Calculated properties

1. HF/fluorinated α-Al₂O₃(0001), θ(HF) = 2.9 nm⁻², bridging F before adsorption 15.3 nm⁻², 1.37 nm² supercell: HSE06//r2SCAN+rVV10 (remark: a rebuilt layer, which a real surface needn't reach) highest occupied state of the slab relative to the vacuum level -9.24 eV, LUMO level of the slab relative to vacuum -1.41 eV
2. a-Si₃N₄ (NH₂ areal density = 4.3 nm⁻², NH areal density = 4.3 nm⁻²), etch step (*N)3Si(NH2) + H2O(g) → (*N)2Si(NH2)(OH) + *NH (H2O breaking the Si-N back bond), initial d(Si-N) = 1.72, 1.75, 1.77, 1.77 Å at the reacting Si, 1.77 Å bond broken, cell area 1.16 nm²: r2SCAN+rVV10 (remark: one patch of a glass that a learned potential made; one site of one small amorphous model; the surface is metastable, as it has a lower form) E_HOMO (slab, before reaction, vs. vacuum) -4.52 eV, slab conduction band minimum (CBM) including surface states, relative to vacuum, before reaction -0.78 eV